Task: estimate the r²SCAN on r²SCAN+rVV10 geometries result for a surface Ru atom (bonded to H and 9 Ru, and to O of the adsorbate; level with the adsorbate-free surface's top heavy atom) beside intact adsorbed O3 on Ru(0001), with a full layer of H in fcc hollows (coverage 0.99 per nm²) (remark: at best metastable, as a reacted form is lower; a bond of the surface opens).
Answer: Bader charge on Ru in the ground state 0.35 e and Bader charge of Ru with the core hole (hole charge included) 0.02 e

Q: What does DFT (PBEsol) give for tetragonal (P42/nmc) Hf0.5Zr0.5O2 with Al on 12.5% of the cation sites and compensating vacancies on 3.12% of the O sites (clamped to the polar phase's (001) plane at -2% biaxial strain, in its own lowest orientation, one quasi-random Hf14Zr14Al4O62 cell) (remark: the same calculation in r2SCAN+rVV10 missed its lab check; the tetragonal cell is distorted, and is tetragonal only on average)?
A: The mean static dielectric constant at fixed strain is 27.8, the zero-frequency relative permittivity along the film normal at constant strain, with the tetrad axis parallel to the normal is 22.5, the smallest principal value of ε_r^S (static) is 21.9, the middle eigenvalue of the static dielectric tensor at fixed strain is 27.4 and the highest principal component of the static clamped-strain permittivity is 34.1.

Task: estimate the LC-ωPBE-D3(BJ)/SMD//B3LYP-D4 with no outer waters result for the aqueous conversion of [Ti(C6H5O)(OH)3(H2O)] (distorted trigonal bipyramidal, singlet, ligand bound by 1 phenolic O) to [Ti(C6H6O)(OH)4] (trigonal bipyramidal, singlet, ligand bound by 1 phenolic OH) (balanced by liquid water; ligand, in any protonation state: phenolate) (remark: not checked against measurements).
Answer: ΔG° at 25 °C 14.2 kJ mol⁻¹

Q: What does RPBE//rev-vdW-DF2 give for the reaction Rh(CH2CHCHCH2)Cp(g) + 5/6 chd(g) → Rh(s) + 3/2 C6H6(g) + CpH(g) + 4/3 H2(g) (chd: 1,3-cyclohexadiene) (remark: this method missed its lab check, putting depositions too far uphill)?
A: The ΔE_elec of reaction is -0.83 eV, the thermodynamic driving force as ΔG of reaction at 200 °C, each gas at 1 bar is -2.30 eV, the thermodynamic driving force as ΔG of reaction at 300 °C, each gas at 1 bar is -2.55 eV and the thermodynamic driving force as ΔG of reaction at 400 °C, each gas at 1 bar is -2.80 eV.

Q: What does HSE06 (partly with r²SCAN force constants) + T-matrix and Boltzmann transport give for Cl on N's site in wurtzite AlN (space group P63mc) (charge +2, no free-carrier scattering, 1e20 defects/cm³) (remark: the same calculation in r2SCAN missed its lab check on dopants that give free carriers)?
A: The avg. phonon-defect scattering rate (ΔM only, f = 2 THz) is 0.076 ns⁻¹, the avg. phonon-defect scattering rate (ΔM only, f = 3 THz) is 0.42 ns⁻¹, the avg. phonon-defect scattering rate (ΔM only, f = 4 THz) is 1.5 ns⁻¹, the avg. phonon-defect scattering rate (ΔM only, f = 6 THz) is 13 ns⁻¹, the avg. phonon-defect scattering rate (ΔM only, f = 8 THz) is 28 ns⁻¹ and the avg. phonon-defect scattering rate (ΔM only, f = 12 THz) is 19 ns⁻¹.

Task: estimate the DFT (r2SCAN) result for a Ga atom (with a share of the trapped electrons; neighbours O at 1.88, 1.92 and 1.93 Å; nearest metal Ga at 2.57 Å; 1.58 Å from the defect) at an O vacancy (charge 0; the missing O was bonded to 3 Ga; nearest metals Ga at 1.6 Å, Ga at 1.7 Å, Ga at 2.4 Å, Ga at 2.8 Å and Zn at 3.1 Å) in amorphous ternary oxide containing gallium and zinc in a mole ratio of 2 to 1 (remark: such values missed their lab check; a learned potential made the glass; includes a lasting rearrangement of the glass).
Answer: C_Q(⁷¹Ga) -13.6 MHz and electric field gradient asymmetry parameter 0.23

Task: estimate the hybrid DFT (HSE06) result for wurtzite Ga0.75Sc0.25N doped with 16.7% Lu on the cation sites (fully relaxed, single Ga28Sc12Lu8N48 SQS) (remark: this method missed its lab check).
Answer: computed VBM–CBM gap (counting any defect levels) 3.46 eV

Task: estimate the r²SCAN+rVV10 result for the reaction Si-N + NH3 → Si-NH2 + H-N of one molecule with one Si-N bond in silicon-rich hydrogenated amorphous silicon nitride (SiN:H) with 13% H (modelled as Si52N56H16) (at one 1.75 Å bond picked for a low transition state, with the attacked Si bonded to 3 N and 1 Si, and the leaving N to 1 H and 2 Si at angles of 109° and 123° to the bond) (remark: this method missed its lab check on reaction energies; the glass is a bond-switching model; the attacked bond doesn't fully break).
Answer: reaction energy ΔE referenced to the isolated molecule and the bare glass, negative if favorable -0.45 eV

Q: What does DFT (r2SCAN) give for an O atom (bonded to 1 In and 2 Ga at 1.83 to 2.30 Å) in amorphous In-Ga-Zn oxide (In:Ga:Zn = 1:3:2) (defect-free, quenched sample 3) (remark: such values missed their lab check; a learned potential made the glass)?
A: The ¹⁷O C_Q is -2.76 MHz and the electric field gradient asymmetry parameter is 0.64.

Task: estimate the ωB97X-D3(BJ) result for the product complex of the gas-phase ligand exchange Al(CH3)2Cl + Al(C2H5)3 → Al(C2H5)(CH3)Cl + Al(C2H5)2(CH3) (singlet).
Answer: Al-C distance (shorter bond that the reaction breaks) 2.12 Å, Al-C Mayer bond order (shorter bond that the reaction breaks) 0.61, Al-C distance (longer bond that the reaction breaks) 3.82 Å, Al-C Mayer bond order (longer bond that the reaction breaks) 0.00, Al···C separation for the shorter bond made in the reaction 1.96 Å and aluminum–carbon Mayer bond order for the shorter bond formed during the reaction 1.07

Task: estimate the HSE06-D3(BJ)//r²SCAN+rVV10 result for the reaction Ru(C6H6)(chd) → Ru(C6H6)* + chd (Ru(C6H6)(chd) = (benzene)(1,3-cyclohexadiene)ruthenium) at a full inhibitor layer of acetic acid (bound by AcOH + OH* → C2H3O2* + H2O; 3.4 per nm²), less one molecule per cell, on amorphous SiO2 film surface with an areal OH density of 4.1/nm² (simulation cell cross-section 1.45 nm²) (remark: not checked against measurements; one patch of a glass that a learned potential made; the slab has a lower form).
Answer: E(separated products) − E(separated reactants) 1.59 eV

Q: What does PBE0-D3(BJ)//ωB97X-D3(BJ) give for gaseous GeHF3 (name: trifluorogermane)?
A: The vertical ionisation energy (VIE) is 13.94 eV.

Q: What does HSE06 (relaxed in HSE06) give for the N-for-O substitution in amorphous Ga-Zn oxide with 1 Ga to every 2 Zn (O site originally coordinated by four Zn atoms at 1.96, 1.97, 1.99 and 2.00 Å) (remark: a learned potential made the glass; not checked against measurements, and a related check on crystals missed; one site in one model)?
A: The effective U of the defect is 1.00 eV.

Q: What does DFT (PBEsol) give for the Σ5 (001) twist grain boundary in fcc Ag (remark: the same calculation in r2SCAN missed its lab check)?
A: The γ_GB is 0.544 J m-2.

Task: estimate the a collision-limit estimate on ωB97M-V//PBE0-D3(BJ) result for the gas-phase reaction YCl3(thf) → YCl3 + THF (thf: tetrahydrofuran) (remark: not checked against measurements).
Answer: log₁₀ of the upper-bound high-pressure-limit rate coefficient in s⁻¹ at 200 °C 0.8, log₁₀ of the upper-bound high-pressure-limit rate coefficient in s⁻¹ at 300 °C 3.7 and log₁₀ of the upper-bound high-pressure-limit rate coefficient in s⁻¹ at 400 °C 5.8

Task: estimate the ωB97M(2) with measured sublimation enthalpies and rev-vdW-DF2's formation energy of the solid result for the reaction Co(CO)3(NO)(g) + 2/3 Si3H8(g) → CoSi2(s) + 3 CO(g) + 8/3 H2(g) + NO(g) (remark: the same calculation in ωB97M-V missed its lab check).
Answer: ΔH_rxn(298 K) 2.27 eV

Task: estimate the B2GP-PLYP-D3(BJ)//ωB97X-D3(BJ) result for the gas-phase dissociative ionization e⁻ + AlMe(SH) → AlMe⁺ + SH + 2 e⁻ (remark: not checked against measurements).
Answer: 0 K thermochemical threshold energy 10.25 eV

Task: estimate the rev-vdW-DF2//r²SCAN+rVV10 result for the reaction AsH3(g) → AsH2* + H* (dissociative adsorption) at the two atoms of one dimer (bare As and bare As) on clean GaAs(001) β2(2×4) (upper dimer, 2.55 nm² supercell) (remark: r2SCAN+rVV10 missed its lab check on barriers; a higher saddle may lie on the way).
Answer: transition state energy with respect to the isolated reactants 1.48 eV and barrier for the reverse reaction 0.40 eV

Task: estimate the transition-state theory on r²SCAN-D4//PBE0-D3(BJ) result for the gas-phase reaction OsCp2 + NH3 → OsCp(NH2) + CpH (remark: not checked against measurements; the saddle lies below the separated products; the barrier from the reactants' complex may be much higher).
Answer: log10 of the rate per molecule in s⁻¹ at a co-reactant partial pressure of 100 Pa and 200 °C -20.2, log10 of the rate per molecule in s⁻¹ at a co-reactant partial pressure of 100 Pa and 300 °C -14.8 and log10 of the rate per molecule in s⁻¹ at a co-reactant partial pressure of 100 Pa and 400 °C -11.1

Q: What does r²SCAN-D4//ωB97X-D3(BJ) give for gas-phase dissociative electron capture by (CF3)2CHOH to give CF3 and the rearranged CF3CHOH⁻ anion (parent molecule: hexafluoroisopropanol) (remark: not checked against measurements)?
A: The 0 K thermochemical threshold energy is 1.19 eV.

Q: What does CCSD(T)//ωB97X-D3(BJ) give for the dissociation of an isolated Ca(allyl) molecule into atomic calcium and an allyl radical (remark: not checked against measurements)?
A: The 0 K bond dissociation energy is 1.53 eV.

Q: What does DFT (PBEsol) give for the band of the antisymmetric deformation of CH3 bonded to Si (2 modes per cell) at the reacting site after the step SiH3CH3(g) → SiH2CH3* + H* (at the two atoms of one dimer (bare Ge and bare Ge)) on otherwise H-covered Si(001)-2×1 (2.4 nm² cell) (remark: the product may have lower forms)?
A: The harmonic vibrational frequency (intensity-weighted average) is 1372 cm^-1.

Task: estimate the TASK on r²SCAN geometries result for As-doped Si3Ge (P-4m2, 1.5×10²¹ cm⁻³, 12.5% of Ge sites substituted) (long-range-ordered alloy, regularly spaced neutral dopants, constrained to the pristine r2SCAN cell, no SO coupling) (remark: the same calculation in HSE06 missed its lab check).
Answer: computed Δ(E_C − E_V) on doping for the host-like band edges -0.141 eV

Q: What does PBEsol on HSE06 geometries give for the Si–vacancy complex (Si_Ga–Va_Zn) in IGZO (InGaZnO4) (space group P2/m) (Ga and Zn ordered in rows, charge 0, spin 1/2, about C1 symmetry, nucleus: O with 1 Ga at 1.89 Å and 1 Zn at 1.99 Å, with the most spin) (remark: this charge is never the stable one)?
A: The isotropic hyperfine parameter a for ¹⁷O is -22.8 MHz, the b(¹⁷O) in A∥ = a + 2b is -88.9 MHz, the ¹⁷O NQCC is -8.15 MHz and the Voronoi spin population of the atom is 0.602 electrons.